First-principles data

Task: estimate the HSE06 result for Zr2Ru3PdSi3 (space group Amm2) (remark: doubtful: it includes the strain energy of another functional's geometry).
Answer: ΔHf -0.90 eV per atom

Q: What does HSE06 give for monoclinic ordered Sn₂Ge₀.₅Si₀.₅C (space group Pm, monoclinic) (remark: doubtful: it includes the strain energy of another functional's geometry)?
A: The ΔHf is 0.67 eV per atom.

Q: What does rVV10 give for a two-dimensional structure of monoclinic Bi₂In₂Sb₂Te₉ (space group Cm, monoclinic) (1 layer thick)?
A: The ΔHf is -0.10 eV per atom.

Q: What does GGA-PBEsol give for monoclinic GaAlBAs₃ (space group Cm, monoclinic)?
A: The ΔHf is -0.15 eV per atom.

Task: estimate the GGA-PBEsol result for monoclinic potassium bromide (KBr₂) (space group C2/m, monoclinic).
Answer: ΔHf -1.30 eV per atom

Q: What does GGA-PBEsol give for monoclinic ordered Y₂CoIn₀.₅Ga₁.₅ (space group Cm, monoclinic)?
A: The ΔHf is -0.52 eV per atom.

Q: What does MACE-MPA-0+D3(BJ) (machine-learned potential) give for a two-dimensional structure of monoclinic ordered W₀.₅Mo₀.₅S₀.₅Se₁.₅ (space group P2/m, monoclinic) (1 layer thick)?
A: The ΔHf is -0.63 eV per atom.

Q: What does GGA-PBEsol give for orthorhombic intermetallic TaTi₃Co₁₂ (space group Immm, orthorhombic)?
A: The ΔHf is -0.20 eV per atom.

Task: estimate the r²SCAN result for a two-dimensional structure of monoclinic ordered HfS₁.₅Te₀.₅ (space group C2/m, monoclinic) (1 layer thick) (remark: doubtful: it includes the strain energy of another functional's geometry).
Answer: ΔHf -1.59 eV per atom

Q: What does GGA-PBEsol give for ZrAgAl (space group Cmcm)?
A: The ΔHf is -0.32 eV per atom.

Q: What does LDA give for rhombohedral mercury strontium zinc oxide (Hg₄Sr₃ZnO₈) (space group R3̄m, rhombohedral) (remark: doubtful: it includes the strain energy of another functional's geometry)?
A: The ΔHf is -1.71 eV per atom.

Task: estimate the AM05 result for KNa2Au3P2 (space group R-3m).
Answer: ΔHf -0.40 eV per atom